## CaY6S8 (Fm-3m)
DFT-HSE06 results
theoretical energy band gap: 0.00 eV